Computed values

Compound	Symmetry	System	Functional	Remark	Result
Mg<sub>5</sub>Ag<sub>6</sub>Au	Immm	Au-197 Moessbauer spectrometry	DFT (r2SCAN)	-	Mössbauer quadrupole splitting of gold 0.28 mm/s; electric field gradient V<sub>zz</sub> at Au 2.52 ×10²¹ V/m²; asymmetry parameter of the electric field gradient at Au 0.44
CaAuGa<sub>3</sub>	I4mm	Au-197 Moessbauer spectrometry	DFT (r2SCAN)	-	Mössbauer quadrupole splitting of gold -1.87 mm/s; electric field gradient V<sub>zz</sub> at Au -17.6 ×10²¹ V/m²; asymmetry parameter of the electric field gradient at Au 0.00
HfSnO4	Cmmm	Er on Hf's site, in the growth that favours it most	r2SCAN with HSE06 band edges	further charges may be stable	formation energy (charge 0, Fermi level at VBM) 2.22 eV; formation energy (charge -1, Fermi level at VBM) 2.87 eV
4H-Ge	P63/mmc	interstitial Ge	hybrid DFT (HSE06)	further charges may be stable	(0/2+) transition level above the valence band 0.03 eV; (0/2+) transition level below the conduction band 0.54 eV